With r²SCAN+rVV10, we obtain for MnHgC4N4S4 (I-4) (remark: doubtful: it relaxed to a cell whose proportions differ from the given one's by over 8%) a largest spin moment on one atom of 4.123 μB.